First-principles data

Crystal, Symmetry, Theory, Result
Mo₂FeCdO₈, I-4, r2SCAN+U, net spin moment 0.00 Bohr magnetons per atom
FeCr₄B₃, I4/mcm, r2SCAN meta-GGA, rigidity modulus 200 GPa; Young's modulus 477 GPa
Fr2AgTaSe4, C2, r2SCAN+rVV10, V/N 35.6 Å^3/atom
HfPt5P, P4/mmm, r2SCAN meta-GGA, formation enthalpy -0.86 eV/atom